the aqueous cleavage of the Si-N bond of Si(NHSiH3)F2-NHSiH3 (a cluster model of silicon nitride) by HF with HCl, 3 further explicit waters, etchant at 1 mol/L, its parts already together, associative path
functional: ωB97M-V/SMD//B3LYP-D4
remark: this method missed its lab check
E_elec of the Si–O bond-forming transition state TS3 relative to the sum of the isolated reactant energies: -87.6 kJ mol⁻¹
E(adduct INT4) − E(separated reactants): -177.5 kJ mol⁻¹
electronic energy of the 4th TS (H is transferred) minus the sum of the electronic energies of the isolated reactants: -148.0 kJ mol⁻¹
electronic energy of the fifth intermediate (adduct) relative to the separated reactants: -152.8 kJ mol⁻¹
E_el(TS5, Si–N cleavage) − E_el(separated reactants): -101.7 kJ mol⁻¹
product complex (PC) electronic energy relative to infinitely separated reactants: -157.8 kJ mol⁻¹

rupture of the Si-N bond of Si(NHSiH₃)₂(OH)-NHSiH₃ (cluster model of silicon nitride) in aqueous solution by the anion HO₂⁻ with its O-O bond kept, 3 further explicit waters, etchant at 1 mol/L, associative path
functional: ωB97M-V/SMD//B3LYP-D4
remark: this method missed its lab check
electronic energy of the third saddle point (Si-N breaking) relative to the separated-reactant limit: -32.9 kJ mol⁻¹
product complex (PC) electronic energy relative to infinitely separated reactants: -78.1 kJ mol⁻¹